An O atom (bonded to 1 In, 1 Ga and 1 Zn at 1.81 to 2.08 Å) in InGaZnO4 (amorphous, low density, 5.24 g/cm³) (defect-free, quenched sample 8) was studied in LAK on r2SCAN geometries (remark: such values missed their lab check; a learned potential made the glass), where its C_Q (e²qQ/h) of ¹⁷O equals 4.71 MHz.
The etch step F2(g) → F (on a further Si and a further Si) + F (on the site's own Si), with the surface's Si-Si parted (the first reaction of F2 near the Si-Si dimer bond of (*Si)2(*SiF)SiF; biaxially strained by +2%) on Si(100)(2×1) with two F atoms per dimer (one on each Si) (1.23 nm² cell) was studied in r2SCAN+rVV10 (remark: its k-points omit Γ, so the gap may be too wide), where its slab valence band maximum (VBM) including surface states, relative to vacuum, before reaction equals -6.90 eV and its vacuum-aligned LUMO level of the starting slab equals -5.51 eV.
the dissociation of SiCl2F* into SiCl2* and F* on Si-terminated hexagonal MoSi2(10-11) was studied in rev-vdW-DF2 (remark: this method missed its lab check), where its barrier height from the adsorbed reactant to the transition state equals 0.05 eV.
Within RPBE//rev-vdW-DF2, NH3-covered Mo(321) (1.11 nm² cell) is found to have an integral adsorption energy per adsorbate at 0.9 nm⁻² (negative if bound) of -0.76 eV, an integral adsorption energy per adsorbate at 3.6 nm⁻² (negative if bound) of -0.56 eV, an integral adsorption energy per adsorbate at 5.4 nm⁻² (negative if bound) of -0.42 eV and an integral adsorption energy per adsorbate at 7.2 nm⁻² (negative if bound) of -0.26 eV.
the Zr–Br bond in gas-phase ZrBr was studied in PBE0-D3(BJ)//ωB97X-D3(BJ) (remark: not checked against measurements; includes a large, rough spin-orbit shift; a ground state's spin is unsure; an atom's spin-orbit lowering may be too small), where its bond dissociation energy (BDE) at 0 K equals 4.38 eV.
O hopping between interstitial positions in cubic Al2Pt in Fm-3m was studied in RPBE + harmonic transition-state theory on rescaled r2SCAN geometries and vibrations (remark: not checked against measurements; a lower, broken-up form of the interstitial isn't counted), where its log₁₀ D (D in m²/s) at 100 °C equals -9.8, its log₁₀ D (D in m²/s) at 400 °C equals -8.6, its log₁₀ D (D in m²/s) at 800 °C equals -8.1, its diffusion activation energy Q (from the slope of the Arrhenius plot at 400 °C) equals 0.19 eV and its base-10 logarithm of the Arrhenius prefactor for diffusion in m²/s at 400 °C equals -7.2.
A freestanding (100) thin film (t = 1.16 nm) of cubic Ir in Fm-3m (6 atomic layers, with 6.7 N atoms/nm² adsorbed in an ordered layer on the top face, 300 K, current along [011]) was studied in DFT (r2SCAN) (remark: not checked against measurements; the adsorbed layer is unstable against desorbing as molecules), where its ballistic-limit G/W (chemical potential shift Δμ = -0.2 eV) equals 18.6 G₀/nm, its ballistic-limit G/W (chemical potential shift Δμ = -0.1 eV) equals 17.3 G₀/nm, its ballistic-limit G/W (chemical potential shift Δμ = +0.1 eV) equals 18.7 G₀/nm and its ballistic-limit G/W (chemical potential shift Δμ = +0.2 eV) equals 18.8 G₀/nm.
A surface Ti atom (bonded to H and 8 Si; 0.1 Å above the adsorbate-free surface's top heavy atom) beside intact adsorbed SiH4 on clean (001)-oriented C54 TiSi2 surface (coverage 0.64 per nm²) was studied in r2SCAN ΔSCF on r2SCAN+rVV10 geometries (remark: its lab check passed, but had no case like this; the thin slab distorts; the surface is metastable, as it has a lower form), where its Ti 2p3/2 binding energy shift relative to the substrate peak equals 0.59 eV, its initial-state contribution to the substrate-referenced titanium 2p3/2 binding-energy shift equals 0.91 eV and its final-state term of ΔEB(Ti 2p3/2) relative to the substrate peak equals -0.32 eV.